Calculated properties

Compound; Case; Theory; Remark; Mean Born effective charge of Nb [e]; Mean Born effective charge of Zr [e]; Mean Born effective charge of Ba [e]; Mean Born effective charge of O [e]
t-phase ZrO2 (space group P42/nmc) with 6.25 cation% Ba and 12.5 cation% Nb; stress-free, one quasi-random Zr26Nb4Ba2O64 cell; r²SCAN+rVV10; "the tetragonal cell is distorted, and is tetragonal only on average; the cell is held, and may deform if free"; 6.16; 5.43; 2.91; -2.68